{"compound": "CsYO2", "space_group": "P63/mmc", "method": "r2SCAN", "cell volume per atom [Å³/atom]": 18.5}
{"compound": "B1 yttrium phosphide", "method": "PBEsol", "line resistivity at 8 nm linewidth and 300 K (square cross-section) [μΩ-cm]": 66.7}